Calculations on a random alloy of CuAl0.25In0.75Se2 (space group I-42d) with r²SCAN yield a mixing energy of 4.7 meV/atom, an interaction parameter of 0.101 eV per shared site, a density of 5.48 g/cm³ and a volume above Vegard's law of 0.0 %. With r²SCAN, we obtain for a random substitutional alloy of Mo1.5V1.5Si (space group #223) a mixing energy of -69.3 meV/atom, an interaction parameter of -0.370 eV per shared site, a net spin moment of 0.00 μB/atom, a density of 7.55 g/cm³ and a volume above Vegard's law of -0.1 %. Calculations on a random substitutional alloy of Ca0.511Sn0.489Te (space group #225) with r²SCAN+rVV10 yield a mixing energy of 30.7 meV/atom, an interaction parameter of 0.246 eV per shared site, a density of 5.31 g/cm³ and a volume above Vegard's law of 1.2 %. Calculations on a random substitutional alloy of Rh0.746Cu0.254 (space group #225) with r²SCAN yield a mixing energy of 50.4 meV/atom, an interaction parameter of 0.266 eV per shared site, a density of 11.62 g/cm³ and a volume above Vegard's law of 1.2 %.